[LAK on r2SCAN geometries] amorphous oxide of Ga and Zn in the atomic ratio 5:1, Ga atom (bonded to 4 O; 3.84 Å from the defect) at an O vacancy (charge +2; the missing O was bonded to 2 Ga and 1 Zn; nearest metals Ga at 2.0 Å, Ga at 2.1 Å, Zn at 2.5 Å, Ga at 3.6 Å and Zn at 3.7 Å) (remark: such values missed their lab check; a learned potential made the glass): quadrupole interaction constant C_Q of the ⁷¹Ga nucleus = -20.6 MHz
[LAK on r2SCAN geometries] amorphous oxide of In and Ga in the atomic ratio 1:5, Ga atom (bonded to 5 O; to 4 O without the defect; 2.79 Å from the defect) at interstitial H (charge -1; as a hydroxyl; nearest metals Ga at 2.4 Å, Ga at 2.6 Å, Ga at 2.7 Å, Ga at 2.7 Å and Ga at 2.8 Å) (remark: such values missed their lab check; a learned potential made the glass; metals trap two of the electrons, and in HSE06 such forms are almost never as stable as charge +1): quadrupole interaction constant C_Q of the ⁷¹Ga nucleus = -19.7 MHz